Simulation summary

Compound  Case  Method  Remark  Hirshfeld charge on the B atom [e]  Hirshfeld charge on each Cl atom [e]  Hirshfeld charge on the ethoxo ligand [e]  Hirshfeld spin population on the B atom  Hirshfeld spin population on each Cl atom  Hirshfeld spin population on the ethoxo ligand
gaseous BCl2(OEt)⁻  doublet, anion of: dichloro(ethoxy)borane  ωB97X-D3(BJ)  the ion is at best metastable  -0.07  -0.31  -0.31  0.69  0.11  0.09